formula, symmetry, system, functional, remark, result
"surface reaction Si3H8* → SiH3SiHSiH3* + H* on CoSi (100), Co/Si-terminated, carrying 1.9 Cp per nm² beforehand", -, lateral cell area: 1.56 nm², optB88-vdW//rev-vdW-DF2, not checked against measurements; an adsorbate has partly split; an adsorbed state may be short-lived; it may split as it lands, "reaction energy relative to isolated adsorbed species, without coadsorbate interactions -0.43 eV"
InAs, "F-43m, No. 216", "[11-2] shear on (111) at fixed hydrostatic p = 8 GPa, other σ_ij relaxed, σ and ε taken with respect to the unsheared state at p", r2SCAN, -, relative change in shear-plane spacing at 21% shear strain -0.6 %; relative change in shear-plane spacing at 24.5% shear strain -0.9 %; relative change in shear-plane spacing at 26.2% shear strain -1.1 %; relative change in shear-plane spacing at 28% shear strain -1.3 %; relative change in shear-plane spacing at 31.5% shear strain -1.7 %
uncovered (111) face of iridium, -, "band of the skeletal bend at C bonded to Co, Ir and O (mixed with the symmetric Co-C stretch of CH bonded to two C and Co; skeletal bend at Ir bonded to C, Co and 9 Ir; the 3rd highest in wavenumber of 3 such; one mode per cell) at the reacting site after the step CoCp(CO)2 → Co(C5H5)(CO)* + CO*, A_cell = 1.0 nm²", rev-vdW-DF2, such values missed their lab check in r2SCAN+rVV10; the product may have lower forms, ν̃_harm 401 cm-1
hydrogenated amorphous silicon-carbon alloy (a-SiC:H) with 42 at.% H (model composition Si40C44H60), -, "reaction Si-Si + HBr → Si-Br + H-Si of one molecule with one Si-Si bond, for cleavage of one typical 2.31 Å bond between the Si under attack (bound to 1 H, 2 C, 1 Si) and the departing Si (bound to 2 C, 2 Si, at 103°, 113° and 114° to that bond)", PBE0-D3(BJ) on r2SCAN+rVV10 geometries, the glass is a bond-switching model; the highest of 2 saddles, calculated zone-center band gap of the transition-state supercell 3.81 eV